compound; symmetry; method; result
orthorhombic NaLiNiH4; Pmmm, #47; r2SCAN; formation energy per atom -0.26 eV atom⁻¹
tetragonal YBiTe; P4/nmm, #129; rev-vdW-DF2; "calculated density 7.96 g cm⁻³; energy relative to competing phases -28 meV/atom; electronic DOS g(EF) 0.18 per eV per atom"